Simulation summary

r²SCAN run on rhombohedral AuH2Li(11-20) slab (space group R-3m), 4.7 Å thick finished: calculated smallest direct gap = 2.425 eV